Task: estimate the HSE06+SOC result for Mg2Al2Se5 in P-3m1.
Answer: 900 K conductivity-to-relaxation-time ratio (undoped) 1.9e-05 ×10¹⁸ per Ω m s

Task: estimate the r²SCAN+SOC result for SrInAsO in P6_3mc.
Answer: a-axis electrical conductivity per relaxation time σ/τ of the undoped material at 600 K 1.2e-05 ×10¹⁸ per Ω m s and σ_cc/τ at zero doping and T = 600 K 3.4e-06 ×10¹⁸ per Ω m s

Task: estimate the HSE06+SOC result for Sr2Zn2As3 in C2/m.
Answer: smallest principal value of intrinsic σ/τ at room temperature 2.4e-06 ×10¹⁸ per Ω m s

Task: estimate the HSE06+SOC result for Y2CuInS4 in Cmcm.
Answer: a-axis electrical conductivity per relaxation time σ/τ of the undoped material at 600 K 1.6e-05 ×10¹⁸ per Ω m s, undoped electrical conductivity over relaxation time along the b axis at 600 K 9.1e-06 ×10¹⁸ per Ω m s and σ_cc/τ at zero doping and T = 600 K 2.4e-06 ×10¹⁸ per Ω m s

Q: What does HSE06+SOC give for LaCuOTe (lanthanum copper oxytelluride) in P4/nmm?
A: The 900 K conductivity-to-relaxation-time ratio (undoped) is 2.1e-05 ×10¹⁸ per Ω m s.

Task: estimate the HSE06+SOC result for trigonal barium silicide in P-3m1.
Answer: 300 K conductivity-to-relaxation-time ratio (undoped) 230 ×10¹⁸ per Ω m s, 600 K conductivity-to-relaxation-time ratio (undoped) 230 ×10¹⁸ per Ω m s and 900 K conductivity-to-relaxation-time ratio (undoped) 240 ×10¹⁸ per Ω m s

Q: What does HSE06+SOC give for NiPd3S4 in P4_2/m?
A: The 600 K conductivity-to-relaxation-time ratio (undoped) is 0.00022 ×10¹⁸ per Ω m s and the 900 K conductivity-to-relaxation-time ratio (undoped) is 0.013 ×10¹⁸ per Ω m s.

Task: estimate the r²SCAN+SOC result for InS (indium(II) sulfide) in P-6m2.
Answer: a-axis electrical conductivity per relaxation time σ/τ of the undoped material at 600 K 1.6e-05 ×10¹⁸ per Ω m s and σ_cc/τ at zero doping and T = 600 K 3.4e-05 ×10¹⁸ per Ω m s

Task: estimate the r²SCAN+SOC result for SnAs4Se7 in P-3m1 (remark: The undoped crystal's own electrons and holes change the coefficient by 10 μV/K or more up to 10¹⁸ per cm³ at 300 K, up to 10¹⁹ at 600 K and up to 10²⁰ at 900 K, and the second set's often at heavier doping and lower temperature too. Those values, of which some even have their sign reversed, hang on the gap, and on giving electrons and holes the same relaxation time. r2SCAN usually makes a gap too narrow. HSE06 gives these bands a gap of 0.42 eV).
Answer: σ_cc/τ at zero doping and T = 300 K 0.0013 ×10¹⁸ per Ω m s, σ_cc/τ at zero doping and T = 600 K 0.067 ×10¹⁸ per Ω m s and σ_cc/τ at zero doping and T = 900 K 0.34 ×10¹⁸ per Ω m s

Task: estimate the r²SCAN+SOC result for hexagonal zinc thioindate in P-3m1 (remark: The undoped crystal's own electrons and holes change the coefficient by 10 μV/K or more up to 10¹⁹ per cm³ at 600 K and up to 10²⁰ at 900 K, and the second set's often at heavier doping and lower temperature too. Those values, of which some even have their sign reversed, hang on the gap, and on giving electrons and holes the same relaxation time. r2SCAN usually makes a gap too narrow. HSE06 gives these bands a gap of 1.00 eV).
Answer: σ_cc/τ at zero doping and T = 300 K 9.5e-05 ×10¹⁸ per Ω m s, σ_cc/τ at zero doping and T = 600 K 0.022 ×10¹⁸ per Ω m s and σ_cc/τ at zero doping and T = 900 K 0.11 ×10¹⁸ per Ω m s

Task: estimate the HSE06+SOC result for TlPbI3 in Cmcm.
Answer: a-axis electrical conductivity per relaxation time σ/τ of the undoped material at 900 K 3.7e-05 ×10¹⁸ per Ω m s, undoped electrical conductivity over relaxation time along the b axis at 900 K 1.6e-05 ×10¹⁸ per Ω m s and σ_cc/τ at zero doping and T = 900 K 2.6e-05 ×10¹⁸ per Ω m s

Task: estimate the HSE06+SOC result for Ca2CdP2 in Cmc21.
Answer: a-axis electrical conductivity per relaxation time σ/τ of the undoped material at 900 K 4.9e-05 ×10¹⁸ per Ω m s, undoped electrical conductivity over relaxation time along the b axis at 900 K 1.5e-05 ×10¹⁸ per Ω m s and σ_cc/τ at zero doping and T = 900 K 1.4e-05 ×10¹⁸ per Ω m s

Q: What does HSE06+SOC give for ordered Sr0.8Ca0.2Te in I4/mmm?
A: The 900 K conductivity-to-relaxation-time ratio (undoped) is 1.6e-05 ×10¹⁸ per Ω m s.

Task: estimate the HSE06+SOC result for MoTe2 (molybdenum(IV) telluride) in P-6m2.
Answer: a-axis electrical conductivity per relaxation time σ/τ of the undoped material at 900 K 0.013 ×10¹⁸ per Ω m s

Q: What does HSE06+SOC give for Zr3N4 (trizirconium tetranitride) in Pnma?
A: The a-axis electrical conductivity per relaxation time σ/τ of the undoped material at 900 K is 3.6e-05 ×10¹⁸ per Ω m s, the undoped electrical conductivity over relaxation time along the b axis at 900 K is 6.2e-05 ×10¹⁸ per Ω m s and the σ_cc/τ at zero doping and T = 900 K is 2.1e-05 ×10¹⁸ per Ω m s.

Task: estimate the r²SCAN+SOC result for Sr2CdUO6 in P2_1/c.
Answer: intrinsic electrical conductivity in the most conductive direction divided by the relaxation time at 900 K 0.00023 ×10¹⁸ per Ω m s, second-largest eigenvalue of the σ/τ tensor at zero doping and 900 K 0.00018 ×10¹⁸ per Ω m s and smallest principal value of intrinsic σ/τ at 900 K 0.00018 ×10¹⁸ per Ω m s

Q: What does HSE06+SOC give for PdP2 in C2/c?
A: The 600 K conductivity-to-relaxation-time ratio (undoped) is 0.0011 ×10¹⁸ per Ω m s and the 900 K conductivity-to-relaxation-time ratio (undoped) is 0.048 ×10¹⁸ per Ω m s.

Q: What does HSE06+SOC give for Cu3VTe3S in R3m?
A: The 600 K conductivity-to-relaxation-time ratio (undoped) is 0.00060 ×10¹⁸ per Ω m s and the 900 K conductivity-to-relaxation-time ratio (undoped) is 0.027 ×10¹⁸ per Ω m s.

Task: estimate the r²SCAN+SOC result for C6H2KN3O7 in P2_1/m.
Answer: intrinsic electrical conductivity in the most conductive direction divided by the relaxation time at 900 K 9.2e-05 ×10¹⁸ per Ω m s and smallest principal value of intrinsic σ/τ at 900 K 1.3e-05 ×10¹⁸ per Ω m s

Q: What does HSE06+SOC give for WTe2 in P-6m2?
A: The σ_cc/τ at zero doping and T = 600 K is 0.00016 ×10¹⁸ per Ω m s and the σ_cc/τ at zero doping and T = 900 K is 0.0061 ×10¹⁸ per Ω m s.

Task: estimate the HSE06+SOC result for Sb2SeS2 in C2/m.
Answer: 600 K conductivity-to-relaxation-time ratio (undoped) 1.5e-05 ×10¹⁸ per Ω m s

Task: estimate the HSE06+SOC result for AgPdRhO4 in Imma.
Answer: 600 K conductivity-to-relaxation-time ratio (undoped) 8.5e-05 ×10¹⁸ per Ω m s and 900 K conductivity-to-relaxation-time ratio (undoped) 0.0078 ×10¹⁸ per Ω m s

Task: estimate the r²SCAN+SOC result for In2S3 (diindium trisulfide) in Cmc2_1.
Answer: 900 K conductivity-to-relaxation-time ratio (undoped) 0.00023 ×10¹⁸ per Ω m s

Q: What does r²SCAN+SOC give for ordered Mg0.2Zn0.8Te in P3m1?
A: The σ_cc/τ at zero doping and T = 900 K is 5.1e-05 ×10¹⁸ per Ω m s.

Task: estimate the r²SCAN+SOC result for GeRuS in Pmn21 (remark: The undoped crystal's own electrons and holes change the coefficient by 10 μV/K or more up to 10¹⁸ per cm³ at 600 K and up to 10¹⁹ at 900 K, and the second set's often at heavier doping and lower temperature too. Those values, of which some even have their sign reversed, hang on the gap, and on giving electrons and holes the same relaxation time. r2SCAN usually makes a gap too narrow).
Answer: σ_cc/τ at zero doping and T = 300 K 3.9e-06 ×10¹⁸ per Ω m s

Task: estimate the r²SCAN+SOC result for Ce(SO4)2·4H2O in Fddd (remark: The undoped crystal's own electrons and holes change the coefficient by 10 μV/K or more up to 10¹⁸ per cm³ at 900 K, and the second set's often at heavier doping and lower temperature too. Those values hang on the gap, and on giving electrons and holes the same relaxation time. r2SCAN usually makes a gap too narrow. HSE06 gives these bands a gap of 2.56 eV; The holes are so heavy that they may hop rather than move in bands, which the calculation assumes).
Answer: a-axis electrical conductivity per relaxation time σ/τ of the undoped material at 600 K 2.4e-05 ×10¹⁸ per Ω m s, undoped electrical conductivity over relaxation time along the b axis at 600 K 1.5e-05 ×10¹⁸ per Ω m s and undoped electrical conductivity over relaxation time along the b axis at 900 K 0.0012 ×10¹⁸ per Ω m s

Task: estimate the r²SCAN+SOC result for GaTiSbO6 in P4_2nm.
Answer: 900 K conductivity-to-relaxation-time ratio (undoped) 1e-05 ×10¹⁸ per Ω m s

Q: What does HSE06+SOC give for Nb2FePtSn2 in I-42d?
A: The 600 K conductivity-to-relaxation-time ratio (undoped) is 0.00044 ×10¹⁸ per Ω m s and the 900 K conductivity-to-relaxation-time ratio (undoped) is 0.023 ×10¹⁸ per Ω m s.

Task: estimate the HSE06+SOC result for SrAgAs in P6_3/mmc.
Answer: a-axis electrical conductivity per relaxation time σ/τ of the undoped material at room temperature 0.0014 ×10¹⁸ per Ω m s, a-axis electrical conductivity per relaxation time σ/τ of the undoped material at 600 K 0.094 ×10¹⁸ per Ω m s, a-axis electrical conductivity per relaxation time σ/τ of the undoped material at 900 K 0.48 ×10¹⁸ per Ω m s, σ_cc/τ at zero doping and T = 300 K 0.00023 ×10¹⁸ per Ω m s, σ_cc/τ at zero doping and T = 600 K 0.017 ×10¹⁸ per Ω m s and σ_cc/τ at zero doping and T = 900 K 0.096 ×10¹⁸ per Ω m s

Task: estimate the HSE06+SOC result for antiperovskite Sr3GeO in Pnma.
Answer: 300 K conductivity-to-relaxation-time ratio (undoped) 1.3e-06 ×10¹⁸ per Ω m s

Q: What does r²SCAN+SOC give for Cu2HfSe3 in C2/m (remark: The undoped crystal's own electrons and holes change the coefficient by 10 μV/K or more up to 10¹⁸ per cm³ at 600 K and up to 10¹⁹ at 900 K, and the second set's often at heavier doping and lower temperature too. Those values, of which some even have their sign reversed, hang on the gap, and on giving electrons and holes the same relaxation time. r2SCAN usually makes a gap too narrow)?
A: The smallest principal value of intrinsic σ/τ at room temperature is 6.6e-07 ×10¹⁸ per Ω m s.

Task: estimate the HSE06+SOC result for Cu2HgSiSe4 in I-42m.
Answer: a-axis electrical conductivity per relaxation time σ/τ of the undoped material at 600 K 0.00073 ×10¹⁸ per Ω m s, a-axis electrical conductivity per relaxation time σ/τ of the undoped material at 900 K 0.026 ×10¹⁸ per Ω m s, σ_cc/τ at zero doping and T = 600 K 0.00062 ×10¹⁸ per Ω m s and σ_cc/τ at zero doping and T = 900 K 0.021 ×10¹⁸ per Ω m s